Calculated properties

calcium magnesium molybdenum oxide (CaMgMo₂O₈) [P422, #89] / PBEsol (remark: doubtful) / hole effective mass (harmonic mean over directions) 1.801 m0
strontium scandium bismuth oxide (Sr₂ScBiO₆) [R3̄, #148] / PBEsol (remark: doubtful) / hole effective mass (harmonic mean over directions) 2.702 m0